Simulation summary

We ran optB86b-vdW on SeOBrCl3 (P1) and found that its ΔEf is -0.43 eV atom⁻¹.